r2SCAN+D3(BJ) gives BiAsTe₂S (P2/m) an average nearest-neighbor distance at the 6-coordinate As site of 2.861 Å.

r2SCAN+D3(BJ) gives Bi₃AsS₃Te₃ (Pm) an average nearest-neighbor distance at the 6-coordinate As site of 2.771 Å.

DFT (PBEsol) gives AuAs (P2₁/m) an average nearest-neighbor distance at the 6-coordinate As site of 2.712 Å.